{"compound": "La₃NOSeS", "space_group": "Cm", "method": "N12", "remark": "doubtful: it includes the strain energy of another functional's geometry", "enthalpy of mixing ΔH_mix from the C2/m end members La₃NOS₂ and La₃NOSe₂ [meV/atom]": 5.552}